Q: What does r²SCAN give for Y4Ag3Zn [Pmm2]?
A: The Fermi-level DOS projected onto Y 4d orbitals (per eV per Y atom) is 1.28, the Fermi-level DOS projected onto Ag 4d orbitals (per eV per Ag atom) is 0.045 and the Fermi-level DOS projected onto Zn 3d orbitals (per eV per Zn atom) is 0.011.

Task: estimate the r²SCAN result for Pd5In2 [Pnma].
Answer: Fermi-level DOS projected onto Pd 4d orbitals (per eV per Pd atom) 0.18, Fermi-level DOS projected onto In 5s orbitals (per eV per In atom) 0.082 and Fermi-level DOS projected onto In 5p orbitals (per eV per In atom) 0.20

Q: What does r²SCAN give for Ca4Pt3Au [Pmm2]?
A: The Fermi-level DOS projected onto Ca 3d orbitals (per eV per Ca atom) is 0.17, the Fermi-level DOS projected onto Pt 5d orbitals (per eV per Pt atom) is 0.094 and the Fermi-level DOS projected onto Au 5d orbitals (per eV per Au atom) is 0.023.

Q: What does r²SCAN give for SrHg2Sn2 [C2/m]?
A: The Fermi-level DOS projected onto Sr 4d orbitals (per eV per Sr atom) is 0.16, the Fermi-level DOS projected onto Hg 5d orbitals (per eV per Hg atom) is 0.013, the Fermi-level DOS projected onto Sn 5s orbitals (per eV per Sn atom) is 0.021 and the Fermi-level DOS projected onto Sn 5p orbitals (per eV per Sn atom) is 0.28.

Q: What does r²SCAN give for Hf2FeNi9 [P4/mmm]?
A: The Fermi-level DOS projected onto Hf 5d orbitals (per eV per Hf atom) is 0.093, the Fermi-level DOS projected onto Fe 3d orbitals (per eV per Fe atom) is 0.11 and the Fermi-level DOS projected onto Ni 3d orbitals (per eV per Ni atom) is 0.34.

Task: estimate the r²SCAN+rVV10 result for TaV2Te6 [C2/m].
Answer: Fermi-level DOS projected onto Ta 5d orbitals (per eV per Ta atom) 0.36, Fermi-level DOS projected onto V 3d orbitals (per eV per V atom) 0.61, Fermi-level DOS projected onto Te 5s orbitals (per eV per Te atom) 0.003 and Fermi-level DOS projected onto Te 5p orbitals (per eV per Te atom) 0.15

Task: estimate the r²SCAN result for Sr2Ir3PtAs4 [P-4m2].
Answer: Fermi-level DOS projected onto Sr 4d orbitals (per eV per Sr atom) 0.28, Fermi-level DOS projected onto Ir 5d orbitals (per eV per Ir atom) 0.54, Fermi-level DOS projected onto Pt 5d orbitals (per eV per Pt atom) 0.53, Fermi-level DOS projected onto As 4s orbitals (per eV per As atom) 0.022 and Fermi-level DOS projected onto As 4p orbitals (per eV per As atom) 0.32

Task: estimate the r²SCAN result for CaMnFeP2 [I-4m2].
Answer: Fermi-level DOS projected onto Ca 3d orbitals (per eV per Ca atom) 0.11, Fermi-level DOS projected onto Mn 3d orbitals (per eV per Mn atom) 0.20, Fermi-level DOS projected onto Fe 3d orbitals (per eV per Fe atom) 0.82 and Fermi-level DOS projected onto P 3p orbitals (per eV per P atom) 0.058

Q: What does r²SCAN+rVV10 give for Po2Se3 [C2/m]?
A: The Fermi-level DOS projected onto Po 6p orbitals (per eV per Po atom) is 0.38 and the Fermi-level DOS projected onto Se 4p orbitals (per eV per Se atom) is 0.21.

Q: What does r²SCAN give for Sc6RhAs2 [P-62m]?
A: The Fermi-level DOS projected onto Sc 3d orbitals (per eV per Sc atom) is 0.61, the Fermi-level DOS projected onto Rh 4d orbitals (per eV per Rh atom) is 0.18, the Fermi-level DOS projected onto As 4s orbitals (per eV per As atom) is 0.008 and the Fermi-level DOS projected onto As 4p orbitals (per eV per As atom) is 0.048.

Q: What does r²SCAN give for YRh2Al9 [I41/amd]?
A: The Fermi-level DOS projected onto Y 4d orbitals (per eV per Y atom) is 0.56, the Fermi-level DOS projected onto Rh 4d orbitals (per eV per Rh atom) is 0.24 and the Fermi-level DOS projected onto Al 3p orbitals (per eV per Al atom) is 0.21.

Q: What does r²SCAN give for Pd8AgAs2 [C2/m]?
A: The Fermi-level DOS projected onto Pd 4d orbitals (per eV per Pd atom) is 0.31, the Fermi-level DOS projected onto Ag 4d orbitals (per eV per Ag atom) is 0.090, the Fermi-level DOS projected onto As 4s orbitals (per eV per As atom) is 0.076 and the Fermi-level DOS projected onto As 4p orbitals (per eV per As atom) is 0.47.

Q: What does r²SCAN+rVV10 give for Cs2Pd2ThTe4 [C2/m]?
A: The Fermi-level DOS projected onto Pd 4d orbitals (per eV per Pd atom) is 0.63, the Fermi-level DOS projected onto Th 6d orbitals (per eV per Th atom) is 0.19, the Fermi-level DOS projected onto Th 5f orbitals (per eV per Th atom) is 0.16, the Fermi-level DOS projected onto Te 5s orbitals (per eV per Te atom) is 0.010 and the Fermi-level DOS projected onto Te 5p orbitals (per eV per Te atom) is 0.41.

Q: What does r²SCAN+rVV10 give for Tl2MnU2Se6 [C2/m]?
A: The Fermi-level DOS projected onto Tl 6s orbitals (per eV per Tl atom) is 0.003, the Fermi-level DOS projected onto Tl 6p orbitals (per eV per Tl atom) is 0.012, the Fermi-level DOS projected onto Mn 3d orbitals (per eV per Mn atom) is 0.011, the Fermi-level DOS projected onto U 6d orbitals (per eV per U atom) is 0.060, the Fermi-level DOS projected onto U 5f orbitals (per eV per U atom) is 0.91 and the Fermi-level DOS projected onto Se 4p orbitals (per eV per Se atom) is 0.043.

Task: estimate the r²SCAN result for MnPd5In4 [P4/mmm].
Answer: Fermi-level DOS projected onto Mn 3d orbitals (per eV per Mn atom) 0.27, Fermi-level DOS projected onto Pd 4d orbitals (per eV per Pd atom) 0.22, Fermi-level DOS projected onto In 5s orbitals (per eV per In atom) 0.086 and Fermi-level DOS projected onto In 5p orbitals (per eV per In atom) 0.32

Q: What does r²SCAN give for YPt2Al3 [P6/mmm]?
A: The Fermi-level DOS projected onto Y 4d orbitals (per eV per Y atom) is 0.59, the Fermi-level DOS projected onto Pt 5d orbitals (per eV per Pt atom) is 0.15 and the Fermi-level DOS projected onto Al 3p orbitals (per eV per Al atom) is 0.22.

Task: estimate the r²SCAN result for Mg2RhAu [P4/mmm].
Answer: Fermi-level DOS projected onto Rh 4d orbitals (per eV per Rh atom) 0.38 and Fermi-level DOS projected onto Au 5d orbitals (per eV per Au atom) 0.034

Task: estimate the r²SCAN result for Ti4VS8 [R-3m].
Answer: Fermi-level DOS projected onto Ti 3d orbitals (per eV per Ti atom) 0.94, Fermi-level DOS projected onto V 3d orbitals (per eV per V atom) 0.12 and Fermi-level DOS projected onto S 3p orbitals (per eV per S atom) 0.069

Task: estimate the r²SCAN result for WFeRuZn [F-43m].
Answer: Fermi-level DOS projected onto W 5d orbitals (per eV per W atom) 0.25, Fermi-level DOS projected onto Fe 3d orbitals (per eV per Fe atom) 1.18, Fermi-level DOS projected onto Ru 4d orbitals (per eV per Ru atom) 0.53 and Fermi-level DOS projected onto Zn 3d orbitals (per eV per Zn atom) 0.019

Q: What does r²SCAN give for Yb2CuGe6 [C2/m]?
A: The Fermi-level DOS projected onto Yb 5d orbitals (per eV per Yb atom) is 0.38, the Fermi-level DOS projected onto Yb 4f orbitals (per eV per Yb atom) is 1.21, the Fermi-level DOS projected onto Cu 3d orbitals (per eV per Cu atom) is 0.12, the Fermi-level DOS projected onto Ge 4s orbitals (per eV per Ge atom) is 0.025 and the Fermi-level DOS projected onto Ge 4p orbitals (per eV per Ge atom) is 0.23.

Task: estimate the r²SCAN result for Sc3TaIr4 [I4/mmm].
Answer: Fermi-level DOS projected onto Sc 3d orbitals (per eV per Sc atom) 0.32, Fermi-level DOS projected onto Ta 5d orbitals (per eV per Ta atom) 0.79 and Fermi-level DOS projected onto Ir 5d orbitals (per eV per Ir atom) 0.54

Q: What does r²SCAN give for BaSrZn2Ga2 [P-3m1]?
A: The Fermi-level DOS projected onto Ba 5d orbitals (per eV per Ba atom) is 0.40, the Fermi-level DOS projected onto Sr 4d orbitals (per eV per Sr atom) is 0.35, the Fermi-level DOS projected onto Zn 3d orbitals (per eV per Zn atom) is 0.011, the Fermi-level DOS projected onto Ga 4s orbitals (per eV per Ga atom) is 0.017 and the Fermi-level DOS projected onto Ga 4p orbitals (per eV per Ga atom) is 0.85.

Q: What does r²SCAN give for Rh8Pt2Sn [C2/m]?
A: The Fermi-level DOS projected onto Rh 4d orbitals (per eV per Rh atom) is 1.39, the Fermi-level DOS projected onto Pt 5d orbitals (per eV per Pt atom) is 1.01, the Fermi-level DOS projected onto Sn 5s orbitals (per eV per Sn atom) is 0.060 and the Fermi-level DOS projected onto Sn 5p orbitals (per eV per Sn atom) is 0.11.

Q: What does r²SCAN give for ScHfCu2Al4 [Amm2]?
A: The Fermi-level DOS projected onto Sc 3d orbitals (per eV per Sc atom) is 1.03, the Fermi-level DOS projected onto Hf 5d orbitals (per eV per Hf atom) is 1.15, the Fermi-level DOS projected onto Cu 3d orbitals (per eV per Cu atom) is 0.13 and the Fermi-level DOS projected onto Al 3p orbitals (per eV per Al atom) is 0.26.